* ordered Ge$_{0.25}$Si$_{0.75}$ in Pmc2$_1$, No. 26, gallium replacing germanium, 1 in 8: PBEsol energy of substitution 0.45 eV
* TaWMo$_2$S$_8$ in Pmm2, No. 25, iodine replacing sulfur (next to 1 Mo and 2 W), 1 in 16: rVV10 energy of substitution 1.40 eV
* ordered Ta$_{0.25}$Nb$_{0.75}$N in P$\bar{6}$m2, No. 187, fluorine replacing nitrogen (next to 3 Nb and 3 Ta), 1 in 16: PBEsol energy of substitution 2.51 eV
* delta-MoN in P63mc, Sb substituting for Mo (site 2 of 2), 1 in 16: PET-OMat-S (machine-learned potential) energy of substitution 5.26 eV
* ordered Ta$_{0.5}$Nb$_{0.5}$C in P$\bar{6}$m2, No. 187, oxygen replacing carbon (next to 6 Ta), 1 in 16: PBEsol (remark: doubtful: it includes the strain energy of another functional's geometry) energy of substitution -2.71 eV
* NbWSe2Te2 in P3m1, Sb substituting for Te (next to 3 Nb), 1 in 8: optB88-vdW (remark: doubtful: it includes the strain energy of another functional's geometry) energy of substitution 0.91 eV
* ordered WS$_{0.5}$Se$_{1.5}$ in P3m1, No. 156, vanadium replacing tungsten (next to 3 S and 3 Se), 1 in 8: PBE+D3(BJ) energy of substitution -0.29 eV
* GaTe, bromine replacing tellurium in a sheet, 1 in 18: PBE energy of substitution 0.37 eV
* Ti4InAlC2 in P-6m2, Si substituting for Al, 1 in 4: PET-OMAD-S (machine-learned potential) energy of substitution -0.48 eV
* NbW$_3$Se$_8$ in P$\bar{6}$m2, No. 187, sulfur replacing selenium (site 2 of 4), 1 in 24: r²SCAN+rVV10 energy of substitution -0.50 eV
* SnGeSi2O8 in Immm, Ta substituting for Sn, 1 in 4: PET-OMat-S (machine-learned potential) energy of substitution -3.63 eV
* elpasolite Cs2LiYCl6 in Fm-3m, Rb substituting for Cs, 1 in 8: LDA energy of substitution 0.36 eV
* Cu$_2$ZnGeTe$_4$ in I$\bar{4}$2m, No. 121, manganese replacing copper, 1 in 8: PBEsol energy of substitution 0.64 eV
* Rh$_3$Pb$_2$S$_2$ in R$\bar{3}$m, No. 166, nitrogen replacing sulfur, 1 in 8: PBEsol energy of substitution 2.20 eV
* 2H-MoSe$_2$, indium replacing molybdenum, 1 in 8: LDA (remark: doubtful: it includes the strain energy of another functional's geometry) energy of substitution 4.73 eV
* ordered In$_{0.8}$Ga$_{0.2}$As in Cm, No. 8, nitrogen replacing arsenic (site 1 of 5), 1 in 15: r2SCAN energy of substitution 1.29 eV